Computed values

We ran harmonic transition-state theory on r2SCAN+rVV10//rev-vdW-DF2 on the reaction Ru(dmpd)* → Ru(CH3C(CH2)CHC(CH2)CH2)* + H* on Ru(10-15) (dmpd: 2,4-dimethylpentadienyl) (remark: the same calculation in rev-vdW-DF2 missed its lab check on barriers) and found that its log₁₀ of the forward rate constant kf (s⁻¹) at 200 °C is 7.9, its log₁₀ of the forward rate constant kf (s⁻¹) at 300 °C is 8.8, its log₁₀ of the forward rate constant kf (s⁻¹) at 400 °C is 9.3 and its log10 of the reverse rate constant in s⁻¹ at 300 °C, per site at unit coverages is 5.4. We ran PBEsol on magnesium-doped tetragonal Hf0.5Zr0.5O2 (space group P42/nmc) with Mg on 3.12% of its cation sites and compensating vacancies on 1.56% of its O sites (epitaxially strained to the (111) plane of the polar phase at -2% biaxial strain, in its own lowest-energy orientation, single Zr16Hf15MgO63 SQS) (remark: the same calculation in r2SCAN+rVV10 missed its lab check; the tetragonal cell is distorted, and is tetragonal only on average) and found that its mean static dielectric constant at fixed strain is 32.1, its out-of-plane static dielectric constant (constant strain, fourfold axis ~55° from the surface normal) is 32.1, its lowest eigenvalue of the clamped static dielectric tensor is 19.3, its intermediate principal component of the static permittivity tensor (clamped) is 37.0 and its greatest principal value of the static relative permittivity tensor at zero strain change is 40.0. When an O atom (neighbours In at 2.08 Å (which has 5 O), In at 2.19 Å (5 O), In at 2.21 Å (5 O), In at 2.27 Å (5 O)) in amorphous oxide with a metal composition of In:Ga:Zn = 10:1:1 (undefected host, quenched structure no. 1, broadening width 1 eV, energies corrected to reproduce the experimental peak in ZnO) is calculated with r2SCAN with a full core hole (remark: not checked against measurements; a learned potential made the glass), the peak absorption cross section at the oxygen K edge (1st peak out of 2) is 1.04 Mb and the σ_abs at O K-edge peak 2 of 2 is 0.86 Mb. When the band of the Si-H stretch of SiH bonded to three Si (3 modes per cell) at the reacting site after the step SiHCl3(g) → SiHCl2* + Cl* (at two bonded surface atoms (bare Si and bare Si)) on otherwise H-terminated Si(110) (computational cell 1.3 nm² in area) is calculated with PBEsol (remark: the product may have lower forms), the mean harmonic wavenumber weighted by IR intensity is 2109 cm-1. We ran DD-RSH-CAM on the tungsten interstitial in rhombohedral yttrium oxyfluoride [R-3m] (remark: a lower state may be missing; a charge may not be stable; this method missed its lab check on levels) and found that its PL FWHM (300 K, electron capture, initial charge +3) is 0.63 eV. When monoclinic (P21/c) Hf0.5Zr0.5O2 with Y on 3.12% of the cation sites, Gd on 3.12% of the cation sites and compensating vacancies on 1.56% of the O sites (stress-free, one quasi-random Hf15Zr15YGdO63 cell) is calculated with r2SCAN+rVV10 (remark: not checked against measurements), the shortest edge length of the pseudo-cubic unit cell is 5.151 angstrom, the second-longest pseudocubic lattice parameter is 5.211 angstrom and the length of the longest pseudocubic cell edge is 5.311 angstrom. We ran r2SCAN ΔSCF on a complex of sodium substituting for zinc and the hydrogen interstitial in wurtzite zinc oxide (charge 0, atom: Na with 4 O at 2.18 to 2.27 Å, part of the defect) (remark: such values missed their lab check, which had only other elements) and found that its Na 1s XPS chemical shift vs. Na on the Zn site (q = -1) is 1.14 eV, its Na 1s BE shift due to initial-state effects, relative to the Na-on-Zn defect at q = -1 is 1.03 eV and its final-state screening term in ΔEB(Na 1s) relative to Na_Zn(q = -1) is 0.11 eV. When a Zn atom (bonded to 4 O; 2.84 Å from the defect) at interstitial H (charge +1; as a hydroxyl; nearest metals Zn at 2.4 Å, Ga at 2.6 Å, Ga at 2.6 Å, Zn at 2.8 Å and Zn at 2.8 Å) in amorphous Ga-Zn oxide (Ga:Zn = 5:1) is calculated with LAK on r2SCAN geometries (remark: such values missed their lab check; a learned potential made the glass), the nuclear quadrupole coupling constant C_Q of ⁶⁷Zn is 18.1 MHz. When an O atom (of a hydroxyl; neighbours Ga at 1.93 Å (which has 4 O), In at 2.23 Å (6 O); H at 0.980 Å; 0.98 Å from the defect) at interstitial H (charge +1; as a hydroxyl; nearest metals Ga at 2.5 Å, In at 2.7 Å, Ga at 2.9 Å, Ga at 3.2 Å and In at 3.2 Å) in amorphous indium gallium oxide with an atomic In:Ga ratio of 3:1 is calculated with r²SCAN (remark: not checked against measurements; a learned potential made the glass; without the cell's charged background, about 0.2 eV higher per unit of positive charge; with the core hole its sign may differ), the O 1s binding energy shift in the initial-state approximation, relative to the O mean in the pristine film is 1.31 eV and the O 1s binding energy shift in the initial-state approximation, relative to the same atom without the defect is 1.72 eV. We ran ωB97M-V/SMD//B3LYP-D4 with no outer waters on the aqueous conversion of [ScF(H2O)5]²⁺ (octahedral, singlet) to [ScF(H2O)6]²⁺ (pentagonal bipyramidal, singlet) (water gained or lost referenced to the liquid) (remark: not checked against measurements) and found that its change in standard Gibbs free energy at 25 °C is 11.0 kJ/mol. We ran r²SCAN on the Si vacancy at the Si core of the basal 90° Shockley partial in SiC [P63mc] (4H polytype, Burgers vector 1/3⟨1-100⟩, line along ⟨11-20⟩, glide plane (0001), core structure: glide set, with the single-period reconstruction, one defect per 12.3 Å of line) (remark: not checked against measurements; a neighbour fills the vacancy at the core or in the bulk) and found that its (+2/+1) transition level above the bulk valence band maximum for the defect at the dislocation core is 0.75 eV, its (+1/0) transition level above the bulk valence band maximum for the defect at the dislocation core is 1.21 eV, its (0/-1) transition level above the bulk valence band maximum for the defect at the dislocation core is 1.88 eV, its ε(+2/+1) − E_VBM in the bulk is 0.93 eV, its ε(+1/-1) − E_VBM in the bulk is 1.42 eV and its ε(-1/-2) − E_VBM in the bulk is 2.01 eV. We ran B2GP-PLYP-D3(BJ)//ωB97X-D3(BJ) on F⁺ fragment ion production via e⁻ + MoSF2 → MoSF + F⁺ + 2e⁻ in the gas phase (remark: not checked against measurements; spin-contaminated) and found that its Eth (thermochemical, 0 K) is 22.66 eV. When the aqueous conversion of [In(OH)2(H2O)4]⁺ (octahedral, singlet) to [In(OH)2(H2O)5]⁺ (pentagonal bipyramidal, singlet) (water gained or lost referenced to the liquid) is calculated with r2SCAN-D4/SMD//B3LYP-D4 with no outer waters (remark: not checked against measurements), the change in standard Gibbs free energy at 25 °C is 11.2 kJ/mol. When a substrate-free HfO2 film with a thickness of 8 cation layers, cut parallel to the (011) plane of the polar Pca21 crystal (polar c axis, 37 Å² surface cell with 4 H2O adsorbed per face and 1 H⁺ moved from the P+ face to the P− face) is calculated with r2SCAN+rVV10 (remark: not checked against measurements), the relaxation of the metal-layer spacing d_7,8 compared with the bulk crystal (first layer on the positive side of the polarization) is -3.3 %. We ran rev-vdW-DF2 on the TS for inward diffusion of C at Si-terminated NbSi2(10-12) (C coverage 1.0 atoms/nm², between the most stable surface site and the most stable subsurface site up to 2.15 Å deep) and found that its maximum host-atom displacement is 1.02 angstrom and its strain energy in the host matrix is 1.31 eV. We ran PW6B95-D3(BJ)//ωB97X-D3(BJ) on the vapor-phase oxidative addition (OA) step RuCl2(CO)2 + NH3 → RuH(NH2)Cl2(CO)2 (remark: the same calculation in ωB97M-V missed its lab check on activation energies) and found that its ΔH‡(298 K) relative to separated reactants on the singlet surface is 86.4 kJ/mol.